DFT results

DFT-r2SCAN gives La5ZnSn3 (space group P6_3/mcm) a net spin moment (with spin-orbit coupling) of 2.35 μB per formula unit.
DFT-r2SCAN gives Pt2VAl (space group P4/mmm) a formation energy of -0.9 eV/atom.
DFT-r2SCAN gives V4W2Al3C3 (space group C2/c) a colour CIELAB (L*) of 70, a colour CIELAB (a*) of 6, a colour CIELAB (b*) of -7 and a colour CIELAB (C*) of 10.
r2SCAN shifted to the HSE06 gap gives Y2SiS5 (space group P21/c) an onset of direct absorption at 1 per μm of 3.55 eV, a computed onset above band gap of 0.22 eV, an onset of direct absorption at 10 per μm of 3.98 eV, a direct absorption at 589 nm of 0.00 per μm and an efficiency of an ideal solar cell 0.5 μm thick by direct absorption of 1.1 %.